Simulation summary

- Ni4BC [P4/mmm]: PET-OMat-S (machine-learned potential) bulk modulus 242 GPa